{"compound": "orthorhombic hafnium zirconium oxide HfZrO4(100)", "space_group": "No. 65", "system": "10.3 Å film", "method": "HSE06", "calculated minimum direct energy gap [eV]": 4.238}
{"compound": "orthorhombic BN", "space_group": "No. 42", "system": "two-dimensional crystal, 3 layers", "method": "WC", "ionisation energy [eV]": 5.84}
{"compound": "cubic nickel oxide NiO(110)", "space_group": "No. 225", "system": "8.7 Å film", "method": "PBEsol", "remark": "doubtful: the cells may be in different spin or electronic states, so their differences needn't come from the stated change", "surface energy per unit area [J/m^2]": 0.89}
{"compound": "monoclinic yttrium niobium oxide YNbO4", "space_group": "No. 13", "system": "H_{i}^{×}, 24-atom cell", "method": "PBEsol", "maximum host-atom displacement Δr_max [Å]": 0.220}